First-principles data

Formula, Symmetry, Case, Method, Remark, Result, lab value
ilmenite-type LiNbO3, R-3, -, PBEsol, doubtful, electron effective mass m* 2.10 m0, -
WMoSi4, C2/m, "(100) surface, 15.6 Å film", PBE, -, N(E) within ~0.2 eV of EF 0.279 states/eV per atom, -
SiSn, #51, "(1 0 0) facet, H-terminated 16.6 Å slab", r2SCAN, -, ionization energy 4.51 eV, -
CSi3, #160, "(11-20) facet, thickness t = 10.0 Å", PBE+D4, -, N(E) within ~0.2 eV of EF 0.294 states/eV per atom, -
WLi4O4, #87, -, PBEsol, -, heat of formation -1.99 eV per atom, -
Al2Sc2SiO8, #12, -, PBEsol, -, hole eff. mass (directional harmonic avg.) 1.823 m0, -
CaKCO3F, #187, "(11-20) facet, thickness t = 5.1 Å", PBEsol, -, ionization energy 5.71 eV, -
pyrite-type palladium difluoride, -, "(0 0 1) facet, thickness t = 7.9 Å", PBEsol, "doubtful: the cells may differ in a second way, such as a distortion that only some of them made, so their differences needn't come from the stated change", calculated minimum direct band gap 0.377 eV, -
WVS3Se, P3m1, "Bi substituting for V, 1 in 4", r2SCAN+rVV10, -, N(E) within ~0.4 eV of EF 0.236 states/eV per atom; spin polarisation in the vicinity of the Fermi level 9.44 %; cell spin magnetic moment 3.943 μ_B; maximum local spin moment 1.128 μ_B, -
zinc-blende cadmium(II) selenide, -, "(1 1 0) facet, thickness t = 6.4 Å", HSE06, -, calculated minimum direct band gap 2.420 eV, "bulk CdSe (sphalerite, F-43m): band gap 1.7 eV (300 K, direct)"
hexagonal-diamond germanium, -, "(10-10) facet, H-terminated 3.5 Å slab", PBEsol, -, film thickness t between the outermost non-hydrogen atom centers 1.075 Å; minimum interatomic distance excluding H atoms 2.430 Å, -
B2 TiZn, Pm-3m, -, PBE, -, heat of formation -0.19 eV per atom, -
W2SSe3, P21/m, -, GLLB-SC, doubtful, electron effective mass m* 0.49 m0, -
YLa3O6, #156, "(11-20) facet, thickness t = 3.8 Å", PBEsol, -, average distance from each atom to its closest neighbor 2.194 Å; z_max − z_min of the slab's atomic positions 2.307 Å; closest atom–atom distance 2.117 Å, -
GeSi5N8, #6, "In_Si defect (site 5 of 5), 1-in-15 replacement", LDA, "doubtful: the moment doesn't fit the electron count, so bands are partly filled on this k-mesh", cell spin magnetic moment 0.603 μ_B; maximum local spin moment 0.196 μ_B, -
Sn2Au7Rb3Cs, #160, -, PET-OMat-S (machine-learned potential), -, heat of formation -0.38 eV per atom, -
CsCl-type iron rhodium, -, "(1 1 0) facet, thickness t = 12.8 Å", optB88-vdW, -, N(E) within ~0.2 eV of EF 0.920 states/eV per atom; spin polarisation in the vicinity of the Fermi level -71.69 %; maximum local spin moment 3.234 μ_B, -
Hg3CdTe4, #215, -, LDA (VWN), doubtful: it includes the strain energy of another functional's geometry, formation energy referenced to the F-43m phases of HgTe and CdTe 3.275 meV/atom, -
D022 titanium trialuminide, -, "(1 0 0) facet, thickness t = 7.7 Å", PBE, -, average distance from each atom to its closest neighbor 2.721 Å; z_max − z_min of the slab's atomic positions 5.864 Å; closest atom–atom distance 2.706 Å, -
TaSiC2, #156, "N_C defect (site 1 of 6), 1-in-24 replacement", PBE, -, N(E) within ~0.4 eV of EF 0.177 states/eV per atom, -
Nb2AsP, #44, "(0 1 0) facet, thickness t = 8.5 Å", r2SCAN, doubtful: it includes the strain energy of another functional's geometry, surface formation energy 2.67 J m⁻², -
YScO3, #12, "(1 0 0) facet, thickness t = 11.6 Å", RPBE, doubtful: it includes the strain energy of another functional's geometry, surface formation energy 0.67 J m⁻², -
MnNaP, #129, "(1 0 0) facet, thickness t = 5.6 Å", r2SCAN, -, magnetic moment per atom 0.92 μB per atom, -
NaGeNO, Pca21, "(100) surface, 11.2 Å film", PBEsol, -, ionization energy 5.58 eV, -
SnPbSTe, #160, -, PBE, -, V/N 30.1 Å³/atom, -
wurtzite aluminium nitride, #186, "N_Al⁰ defect, supercell of 36 atoms", HSE06@PBE, -, calculated HOMO-LUMO energy gap ΔEHL 2.069 eV, -
MgPb3O4, I4mm, "sheet, 2 layers", r2SCAN, doubtful, ionization energy 4.58 eV, -
Zn5S3Se2, #160, "(11-20) facet, thickness t = 7.7 Å", PBEsol, -, average distance from each atom to its closest neighbor 2.304 Å; z_max − z_min of the slab's atomic positions 6.485 Å; closest atom–atom distance 2.240 Å, -
WTaN2, #156, -, SevenNet-l3i5 (machine-learned potential), -, heat of formation -0.41 eV per atom, -
CdPbSe2, #166, -, PET-OMAD-S (machine-learned potential), -, heat of formation -0.50 eV per atom, -
TiClF, #194, -, PBEsol, -, N(E) within ~0.2 eV of EF 0.630 states/eV per atom; spin polarisation in the vicinity of the Fermi level 60.78 %; maximum local spin moment 0.647 μ_B, -
cubic gallium monoarsenide, -, -, PBEsol, -, calculated HOMO-LUMO energy gap ΔEHL 0.117 eV, -